## ScIn3GaN5 in Imm2, Ge substituting for In (site 1 of 3), 1 in 15
AM05 results
calculated maximum bandgap in the neighbourhood of the Fermi energy: 0.397 eV
calculated energy separation between the highest filled and lowest empty states: 0.000 eV

## AuAg5Zn6 in P-1
PBEsol results
unit-cell parameter a: 4.568 Å
b: 5.906 Å
c: 7.693 Å

## cubic CeCr₄Mn₃O₁₂ in Im3̄, neutral Mn vacancy, 40-atom cell
r2SCAN results
remark: not the ground state
average DOS within approximately ±0.4 eV of the Fermi level: 0.292 states/eV per atom
DOS spin polarization near EF: 97.10 %
total spin magnetic moment of the cell: 43 Bohr magnetons
maximum spin magnetic moment on a single atom: 3.872 Bohr magnetons

## 4Hb-TaS₂ in P6₃/mmc
SG4 results
average DOS within approximately ±0.4 eV of the Fermi level: 0.511 states/eV per atom

## 1T-VS₂ in P3̄m1
LDA results
average DOS within approximately ±0.4 eV of the Fermi level: 0.677 states/eV per atom
DOS spin polarization near EF: 5.06 %
maximum spin magnetic moment on a single atom: 0.396 Bohr magnetons

## orthorhombic Sr₂Au₅Al₅ in Pmmm, Hg atom occupying an Al lattice site (next to 3 Al and 5 Au), 1 in 10
PBEsol results
average DOS within approximately ±0.4 eV of the Fermi level: 0.384 states/eV per atom

## orthorhombic Ta₅GaSi₂ in Fmmm, Cd atom occupying a Ga lattice site, 1 in 4
r2SCAN results
average DOS within approximately ±0.4 eV of the Fermi level: 0.275 states/eV per atom

## monoclinic Cd₃Hg₅Te₈ in Cm, neutral Te vacancy (site 5 of 8), 32-atom cell, from the pure elements
HSE06 results
remark: doubtful: it includes the strain energy of another functional's geometry
ΔEf: 2.08 eV

## rhombohedral Mg₂Cd₃SSe₄ in R3m
HSE06 results
unit-cell parameter a: 4.251 Å
c: 52.11 Å
crystal density: 4.483 g cm⁻³
nearest-neighbor distance averaged over all atoms: 2.585 Å
minimum atomic pair distance r_min: 2.540 Å

## Cu2NiAsS4 in I-42m
PBEsol results
C33: 111.3 GPa
C44: 37.42 GPa
isotropic Poisson ratio (VRH): 0.361
polycrystalline longitudinal sound velocity: 5.155 km s⁻¹
transverse elastic wave velocity in the polycrystal: 2.406 km s⁻¹
Debye temperature from elastic wave velocities: 311.1 K

## tetragonal TiV₂N in P4/nmm, Mn atom occupying a Ti lattice site, 1 in 8
PBEsol results
substitution energy: 3.03 eV

## monoclinic TiNbSi₄ in C2/m, (001)-oriented surface, 7.2 Å film
LDA results
average DOS within approximately ±0.2 eV of the Fermi level: 0.490 states/eV per atom

## monoclinic VSnS₂Se₂ in Pm
rev-vdW-DF2 results
net magnetization: 0.10 Bohr magnetons per atom

## hexagonal Pt₃Al₂ in P6₃/mmc
MEAM (force field) results
atomic volume: 16.4 Å^3/atom

## Ta3Sn in Pm-3n
LDA results
average DOS within approximately ±0.4 eV of the Fermi level: 1.015 states/eV per atom

## trigonal NbSn₄S₆Se₄ in P3m1, Cl atom occupying a S lattice site (site 2 of 6), 1 in 24
HSE06+D3(BJ) results
average DOS within approximately ±0.4 eV of the Fermi level: 0.188 states/eV per atom

## Ca3CoMnO6 in R-3c
PBEsol results
reflectivity at 589 nm: 18.20 %
real part of the complex refractive index at 589 nm: 2.469
k (589 nm): 0.200
real part of the complex refractive index at 193 nm: 1.908
k (193 nm): 1.058

## tetragonal Ag₅InF₈ in I4̄, neutral O interstitial defect, 28-atom cell
HLE17 results
total spin magnetic moment of the cell: 2.001 Bohr magnetons
maximum spin magnetic moment on a single atom: 1.039 Bohr magnetons

## monoclinic Cs₂PtIClBr₂ in Pm
r2SCAN results
remark: doubtful
direction-averaged hole mass mh (harmonic mean): 3.021 m_0

## tetragonal MgCoNi₂C in P4/mmm
AM05 results
average DOS within approximately ±0.4 eV of the Fermi level: 0.650 states/eV per atom

## monoclinic Zn₄Sn₂SiGeN₈ in Pm
HSE06 results
optical absorption threshold at 10 per micron: 3.823 eV
reflectivity at 589 nm: 17.03 %
real part of the complex refractive index at 589 nm: 2.405
k (589 nm): 0.001
real part of the complex refractive index at 193 nm: 2.855
k (193 nm): 0.808

## CdHg4S2Se3 in Imm2, (100) surface, 4.3 Å film
BEEF-vdW results
valence band maximum below the vacuum level: 5.73 eV

## cubic Rh₃Ga in Pm3̄m
r²SCAN+SOC results
remark: doubtful: it includes the strain energy of another functional's geometry
E_f: -0.28 eV atom⁻¹

## AgCu in R-3m, Ir substituting for Cu, 1 in 16
PET-OMat-S (machine-learned potential) results
substitution energy: 0.59 eV

## trigonal Ta₇NbN₄ in P3m1, neutral Ta vacancy (site 5 of 7), 48-atom cell, from the pure elements
HSE06 results
remark: doubtful: it includes the strain energy of another functional's geometry
ΔEf: 2.59 eV

## HfAu₄Ga, thin (100)-oriented layer, about 7 Å thick ({110} on the underlying tetragonal axes), with Ag for the outermost Au
HSE06 results
calculated band-gap energy: 0.00 eV

## tetragonal TaMn₅Al₄ in P4/mmm, (110)-oriented surface, 8.4 Å film
HSE06 results
remark: doubtful
vacuum work function: 4.67 eV

## cubic Sr₂MgSn in Fm3̄m, (110)-oriented surface, 17.0 Å film
rev-vdW-DF2 results
remark: doubtful: it includes the strain energy of another functional's geometry
surface energy: 0.58 J m⁻²

## rhombohedral Cd₂Zn₂S₃Te in R3m, (112̄0)-oriented surface, 8.1 Å film
r2SCAN results
nearest-neighbor distance averaged over all atoms: 2.404 Å
slab thickness between the outermost nuclei: 7.731 Å
minimum atomic pair distance r_min: 2.257 Å

## tetragonal YTi₂Co₃ in P4/mmm, (110)-oriented surface, 6.3 Å film
r²SCAN+rVV10 results
vacuum work function: 3.83 eV

## R-Nb₂O₅ in C2/m, Se atom occupying an O lattice site (next to 3 Nb), 1 in 30
r2SCAN results
substitution energy: 5.00 eV

## monoclinic Mg₃Cd₃S₂Se₄ in Cm, neutral Se vacancy (site 4 of 4), 36-atom cell, from the pure elements
HSE06 results
remark: doubtful: it includes the strain energy of another functional's geometry
ΔEf: 3.83 eV